Calculated properties

r²SCAN gives an O atom (neighbours Ga at 1.86 Å (which has 4 O), Zn at 1.95 Å (4 O), In at 2.09 Å (3 O); 3.37 Å from the defect) at an O vacancy holding one H (charge 0; as H on metal; the missing O was bonded to 2 In and 1 Ga; nearest metals Ga at 1.6 Å, In at 2.3 Å, In at 3.2 Å, Ga at 3.3 Å and In at 3.6 Å) in reduced-density amorphous InGaZnO₄ (ρ = 4.75 g cm⁻³) (remark: a learned potential made the glass; this form is never the stable one in HSE06) a site-projected s spin magnetisation (PAW sphere) of 0.012 electrons and a p-electron spin moment of the atom within its PAW sphere of 0.062 electrons.